1. Ba2ScGeO6 (Fm-3m): r2SCAN real part ε$_1$ of the complex permittivity for 633 nm light 2.2, imaginary part of the dielectric function at 633 nm 0.78
2. Pt$_3$NiY$_4$ (Pm, No. 6): r2SCAN real part ε$_1$ of the complex permittivity for 633 nm light -1.5, imaginary part of the dielectric function at 633 nm 16
3. Ag$_3$PtLa$_4$ (P4/mmm, No. 123): r2SCAN real part ε$_1$ of the complex permittivity for 633 nm light -0.40, imaginary part of the dielectric function at 633 nm 12
4. PdMg$_2$Sc$_3$ (Cmmm, No. 65): r2SCAN real part ε$_1$ of the complex permittivity for 633 nm light -5.1, imaginary part of the dielectric function at 633 nm 15